First-principles data

Compound & Symmetry & Case & Theory & Remark & Result \\
\hline
Ru(CH$_{2}$CHCHCH$_{2}$)(CO)$_{3}$* dissociation into Ru(CO)$_{3}$* and CH$_{2}$CHCHCH$_{2}$* on H-precovered Ru(0001) (10.1 H/nm²) & - & 1.59 nm² cell & rev-vdW-DF2 & this method missed its lab check on clean surfaces' barriers; the barrier may be too high, as the path starts above the reactants' lowest state; the search may have missed a lower arrangement of the layer; no saddle was found on the path & energy of the highest point on the proposed path relative to the gas-phase reactant -2.59 eV; shift in the gas-referenced energy maximum of the proposed path relative to the clean surface 1.32 eV \\
interstitial N near the interface of amorphous Al2O3 on amorphous InGaZnO4 & - & 1.1 Å into the amorphous InGaZnO4 from interface 1, bonded to 1 Ga + 2 O at charge +3, bonded to 1 Al + 1 Ga + 1 O + 1 Zn at charge -1 & HISS & one site in one model; the glass itself may hold the carrier; not converged with the cell's size; the same calculation in HSE06 missed its lab check & (+3/+1) charge transition level above the VBM of amorphous InGaZnO$_{4}$ 2.69 eV \\
Mo((CH3)3CN)2Cl2 adsorbed on Mo(110) precovered with 9.1 O per nm² & - & 1.75 nm² cell & rev-vdW-DF2 & an adsorbed state may be short-lived; it may split as it lands & shortest adsorbate-surface Mo-Mo bond length 2.56 Å; minimum adsorbate–surface N–Mo distance 2.02 Å; minimum adsorbate–surface Cl–Mo distance 2.56 Å; r$_{max}$(C–C), adsorbate-internal bonds 1.54 Å; longest Mo-N bond length in the adsorbate 1.95 Å; d_C–N of the adsorbed species 1.49 Å \\
CdTe & - & pair made of substitutional F on the Te site and a Cd vacancy, charge -1, Cs symmetry, local vibrational mode: the 2nd highest of 2 & r²SCAN & - & vibrational frequency in the harmonic approximation 196 cm-1; harmonic mode frequency ω (64-site supercell, Brillouin zone sampled at one point) 200 cm-1 \\
Ir & Fm-3m & randomly placed Zn atoms on Ir sites, 5.8 per 100 lattice sites & r2SCAN on PBEsol geometries & - & electronic density of states at the Fermi energy, N(E$_{F}$) 0.84 states/(eV atom) \\
amorphous Y$_{2}$Si$_{2}$O$_{7}$ network & - & one Ne atom, at one cell's lowest site, centred 2.57 Å from the nearest atom of the undisturbed glass, closest contact Ne to O 2.63 Å & rev-vdW-DF2 on r2SCAN+rVV10 geometries & not checked against measurements; a learned potential made the glass & E(host + dissolved gas) − E(host) − E(free gas) 0.06 eV \\
MoP & P$\bar{6}$m2 & C interstitial, another low site, C next to 1 P and 3 Mo, host P displaced off the lattice sites, 0.95 Å from the nearest ideal P site & RPBE on rescaled r2SCAN geometries & not checked against measurements & ZPE-uncorrected site energy measured from the r2SCAN-preferred carbon site (coordination of 3 Mo and 6 P) 0.11 eV \\
bilayer of HfSSe (S-Hf-Se from the bottom) on HfSSe (Se-Hf-S from the bottom) in AcB CaB stacking & - & sites lettered from the bottom, anions in capitals & rev-vdW-DF2 & not checked against measurements; sensitive to the choice of valence shells & spacing of the atomic planes bounding the van der Waals gap 3.019 Å \\
Rh & Fm$\bar{3}$m & cleavage along a (111) plane doped with Ni at Rh sites, 4.0 Ni per nm² or 1 per 4 primitive cells of the plane, neutral cell, cut between atomic planes 2.19 Å apart & RPBE on rescaled r2SCAN geometries & not checked against measurements; may be of another magnetic state & ideal work of separation to form two relaxed surfaces 3.59 J/m2 \\
the reaction Si2Cl6* → SiCl2SiCl3* + Cl* on Si-terminated IrSi(011) (axes b < a < c) precovered with 2.5 CH2CHCH2 per nm² & - & 1.57 nm² cell & RPBE//rev-vdW-DF2 & the barrier may be too high, as the path starts above the reactants' lowest state; the reactant is unbound in this method, so this means little & reaction barrier measured from the adsorbed reactant 1.83 eV \\
the reaction SiF4* → SiF3* + F* on Si/Ti-terminated C54-TiSi2(131) (axes a < b < c) & - & - & RPBE//rev-vdW-DF2 & DFT didn't follow the whole path & reaction barrier measured from the adsorbed reactant 0.40 eV; apparent activation energy relative to the gas-phase reactant 0.36 eV \\
(001)-oriented polar orthorhombic Hf$_{0.5}$Zr$_{0.5}$O$_{2}$ (space group Pca2_1) between short-circuited (110)-oriented molybdenum electrodes & - & 8 cation planes thick, ordered alloy, bcc Mo strained to fit the film, abrupt single-domain model, polarization counted from cubic fluorite, polarized from bottom to top, with one added H atom between cation planes 1 and 2 from the bottom, one per 79 Å², neutral cell, planes counted from the interface that the polarization points away from & r2SCAN+rVV10 & not checked against measurements & band shift ΔE in cation layer 7 (defective minus pristine, Fermi levels aligned) -0.05 eV; band shift ΔE in cation layer 8 (defective minus pristine, Fermi levels aligned) 0.00 eV \\
second transition state in the aqueous oxidation of the Si-Si bond of SiH(OH)-Si on an edge of a ten-atom cage cut from silicon and capped with H, as on a (100) face (a cluster model of silicon) by H2O2 with F⁻ & - & 3 further explicit waters, etchant at 1 mol/L, its parts already together, multistep oxidation; at this point: Si-O forms, Si-Si breaks, O-O breaks and 2 H transfers & B3LYP-D4/C-PCM & - & Si(central)–Si(leaving) bond length 2.506 Å; imaginary frequency magnitude 362 cm-1 \\
SnO$_{2}$ & P4$_{2}$/mnm & rutile-type structure, in shear on (010) along [001], other stresses relaxed & r²SCAN & - & shear stress (true) at 1.4% applied shear strain 1.39 GPa; shear stress (true) at 3.5% applied shear strain 3.46 GPa; shear stress (true) at 7% applied shear strain 6.79 GPa; shear stress (true) at 10.5% applied shear strain 9.90 GPa; shear stress (true) at 14% applied shear strain 12.7 GPa; shear stress (true) at 17.5% applied shear strain 15.1 GPa \\
amorphous Ta2O5 with 4.7 OH per nm² & - & Hf atom (in C6H16HfN2; bonded to 2 N, and to 3 O of the surface) of the adsorbed product of the step O-H* + O-Hf(NEtMe)3* → (O)2Hf(NEtMe)2* + HNEtMe (earlier: Hf(NEtMe)4 binds at O-H and loses NEtMe as HNEtMe), coverage 0.79 per nm² & r2SCAN on r2SCAN+rVV10 geometries & one small patch, and a learned potential made the glass; the surface is metastable, as it has a lower form; the product may have lower forms & Q$_{Bader}$ of Hf (ground state) 2.45 e; atoms-in-molecules (AIM) charge on Hf with the core vacancy present and its charge counted 2.51 e; number of electrons gained by the adsorbate on core-hole formation from Bader analysis, which overestimates the charge transfer 0.36 \\
amorphous form of In$_{2}$O$_{3}$ & - & 72 In atoms, defect-free, quenched sample 5 & r²SCAN & not checked against measurements; a learned potential made the glass & site-averaged In 1s binding energy shift ΔE$_{B}$ neglecting final-state effects for the 24 atoms with a first coordination shell of 5 O, relative to the overall In average 0.02 eV; site-averaged In 1s binding energy shift ΔE$_{B}$ neglecting final-state effects for the 46 atoms with a first coordination shell of 6 O, relative to the overall In average -0.03 eV \\
RhSi & Pnma & Cd on Si's site, rich limits set by the pure elements or spontaneous vacancies, ignoring other compounds & PBEsol on r2SCAN geometries & not checked against measurements & dissolution energy of Cd from bulk Cd (Rh-rich) 1.02 eV; dissolution energy of Cd from bulk Cd (Si-rich) 2.79 eV \\
hydroxylated monoclinic HfO2(-111), with 2.3 terminal OH and 2.3 bridging OH per nm² & - & band of the torsion of OH bonded to Hf (mixed with the Hf-O stretch of OH bonded to Hf; motion of the slab's own bonds; 3 modes per cell) at the reacting site before the step O-H* + HfI4 → O-HfI3* + HI, 1.3 nm² cell & r2SCAN+rVV10 & such values missed their lab check in r2SCAN+rVV10; less sure, as it couples to atoms that were held & mean harmonic wavenumber weighted by IR intensity 535 cm-1; harmonic frequency with H replaced by D 465 cm-1 \\
a-InZnO (In:Zn = 1:2) & - & Zn atom (bonded to 4 O; 2.34 Å from the defect) at interstitial H (charge +1; as a hydroxyl; nearest metals Zn at 2.3 Å, Zn at 2.4 Å, In at 2.5 Å, Zn at 2.5 Å and Zn at 2.6 Å) & LAK on r2SCAN geometries & such values missed their lab check; a learned potential made the glass & nuclear quadrupole coupling constant C_Q of ⁶⁷Zn -13.3 MHz \\
A-type La$_{2}$O$_{3}$ & - & native O interstitial, net spin 1 μB at charge +1 and 0 μB at charge 0 & HISS & one charge is never the lowest (negative U) & configuration-coordinate difference ΔQ between the q = +1 and q = 0 equilibrium geometries 3.57 amu^½ Å; largest atom displacement on changing charge state, +1/0 0.16 Å \\
a-GaZnO (Ga:Zn = 5:1) & - & Ga atom (bonded to 5 O; 3.95 Å from the defect) at an O vacancy (charge 0; the missing O was bonded to 2 Ga and 1 Zn; nearest metals Ga at 1.6 Å, Ga at 1.6 Å, Zn at 2.3 Å, Ga at 2.9 Å and Ga at 3.2 Å) & HSE06 on r2SCAN geometries & such values missed their lab check; a learned potential made the glass & C_Q (e²qQ/h) of ⁷¹Ga -11.7 MHz \\
CO adsorbed at the bare (1$\bar{1}$02) face of α-Al$_{2}$O$_{3}$ & - & coverage 0.82 per nm², intact & HSE06-D3//r2SCAN+rVV10 & - & adsorption energy, defined as E(adsorbate/surface) − E(surface) − E(free adsorbate) -0.69 eV \\
MgO & - & pair made of substitutional Li on the Mg site and substitutional Li on the Mg site, charge -1, spin 1/2, about C2v symmetry, nucleus: O with 6 Mg at 2.10 to 2.17 Å, 2.78 Å from the atom with the most spin & r2SCAN on HSE06 geometries & HSE06, which gave the structure, may spread the hole too far & e²qQ/h for ¹⁷O -2.11 MHz; atomic spin population (Voronoi partitioning) 0.110 electrons \\
reaction HN(CH3)2* → N(CH3)2* + H* on Al-terminated γ-TiAl(110) precovered with 8.8 C per nm² & - & 1.37 nm² cell & r2SCAN+rVV10//rev-vdW-DF2 & the same calculation in rev-vdW-DF2 missed its lab check on clean surfaces' barriers; the surface itself rearranges; the layer rearranges into a lower form than its reference; the layer has a lower arrangement that the search missed; counts from the reactant's rearranged layer; may include a further rebuilding of the surface; the layer is metastable; the slab's lower magnetic state isn't used & reaction barrier measured from the adsorbed reactant 0.46 eV \\
bare Si(100) slab with p(2×2) dimer buckling & - & Cl atom (in ClMoO2; bonded to Mo) of reacted MoO2Cl2 (split into ClMoO2 (on Si) and Cl (on Si)), coverage 0.85 per nm² & HSE06 ΔSCF on r2SCAN+rVV10 geometries & its lab check passed, but had no case like this; other products may be lower & E$_{B}$(Cl 2p3/2) (adsorbate-free surface E$_{vac}$ = 0, calibrated to one experimental line) 203.87 eV \\
tungstenite (WS$_{2}$) & P6$_{3}$/mmc & substitutional N on the S site, net spin 1 μB at charge 0 and 0 μB at charge -1 & r²SCAN & depends on the cell's size & configuration-coordinate difference ΔQ between the q = 0 and q = -1 equilibrium geometries 0.44 amu^½ Å; largest atom displacement on changing charge state, 0/-1 0.03 Å \\
TiN(111), with a full layer of NH in the places of the next N & - & reaction N-H* + MgCp2 → N-Mg(C5H5)* + CpH (first ligand exchange), 0.93 nm² cell & r2SCAN+rVV10 & - & Mg-N bond length of the newly formed bond in the product 2.07 Å \\
intragranular diffusion of Co in bulk Cu & - & - & GGA-PBEsol & the same calculation in r2SCAN missed its lab check & E$_{m}$(Co_Cu–V_Cu) 1.11 eV \\
adsorbate-free GaAs(110) at an in-plane lattice strain of −3.0% & - & neutral In atom on Ga's site, 1.27 nm² cell & RPBE//r2SCAN+rVV10 & r2SCAN+rVV10 missed its lab check & surface segregation energy from the 6th atomic layer, negative if favorable -0.27 eV; ΔE$_{seg}$(L6→L2), negative for favourable segregation -0.19 eV; E$_{seg}$(6→3), negative = favourable 0.00 eV; E$_{seg}$, 6th → 4th layer (negative if favorable) -0.02 eV \\
amorphous 5:1:6 indium-gallium-zinc oxide & - & Zn atom (bonded to 4 O; to 5 O without the defect; 3.69 Å from the defect) at an O vacancy holding one H (charge +1; as H on metal; the missing O was bonded to 4 Zn; nearest metals Zn at 1.9 Å, Zn at 1.9 Å, Zn at 1.9 Å, Zn at 2.2 Å and Ga at 3.4 Å) & r²SCAN & not checked against measurements; a learned potential made the glass; without the cell's charged background, about 0.2 eV higher per unit of positive charge; with the core hole its sign may differ & initial-state Zn 1s binding energy relative to the average for zinc in the defect-free film 0.40 eV; initial-state ΔBE(Zn 1s) vs. the same atom without the defect 0.37 eV \\
a-InGaZnO$_{4}$ surface with an areal OH density of 6.9 × 10¹⁴ cm⁻² & - & reaction O-H* + GaEt3 → O-GaEt2* + C2H6 (first ligand exchange), 1.16 nm² cell & r2SCAN+rVV10 & one patch of a glass that a learned potential made; charges from the smooth valence density & AIM charge of the reacting H atom in the transition structure 0.42 e; AIM charge of the reacting Ga atom in the transition structure 1.38 e; AIM charge of the reacting C atom in the transition structure -0.35 e \\
a bilayer of HfSSe (Se-Hf-S from the bottom) on ZrS2 in AbC CaB stacking & - & sites lettered from the bottom, anions in capitals, strained to a common lattice & r2SCAN+rVV10 & not checked against measurements & ΔE relative to AbC AbC stacking 76.83 meV per unit cell; spacing of the atomic planes bounding the van der Waals gap 3.649 Å; electrostatic potential step Δφ across the slab (vacuum above minus below) 92.6 mV \\